First-principles data

## Al2 As1 Ga2 Sb3 (P3m1), (11$\bar{2}$0)-plane biaxial strain: -2%
DFT (r2SCAN) results
calculated VBM–CBM gap: 0.00 eV

## La1 O2 (C2/m)
DFT (r2SCAN) results
calculated VBM–CBM gap: 3.96 eV

## In3 Li1 Sc3 Si2 (P$\bar{6}$2m), in the unit cell of Sc$_{3}$CuIn$_{3}$Si$_{2}$
hybrid DFT (HSE06) results
calculated VBM–CBM gap: 0.00 eV

## N1 Ti2 Zn1 (R$\bar{3}$m)
hybrid DFT (HSE06) results
calculated VBM–CBM gap: 0.00 eV

## Ba2LuNbO6 (Fm-3m)
rSCAN results
calculated VBM–CBM gap: 3.50 eV

## InTaO4 (F-43m)
DFT-LDA results
calculated VBM–CBM gap: 4.19 eV

## Mg3In (P63/mmc)
HISS results
calculated VBM–CBM gap: 0.00 eV
experiment: Mg3In (AuCu3 type, Pm-3m): band gap 0 eV (a metal, no gap)

## Al1 Cu2 Pt1 (P4/mmm)
vdW-DF3-opt1 results
calculated VBM–CBM gap: 0.00 eV

## Al1 Na1 Te2 (I$\bar{4}$2d)
revM06 results
remark: doubtful: it relaxed to a cell whose proportions differ from the given one's by over 8%
calculated VBM–CBM gap: 4.43 eV

## Ge5SSe3Te (R3m)
DFT (r2SCAN) results
calculated VBM–CBM gap: 0.50 eV

## Au2 In1 Ni1 (P4/mmm), in the unit cell of PdAu$_{2}$In
MS0 results
calculated VBM–CBM gap: 0.00 eV

## Ge2 Mo1 Ni2 Pd1 (P4mm)
rev-vdW-DF2 results
calculated VBM–CBM gap: 0.00 eV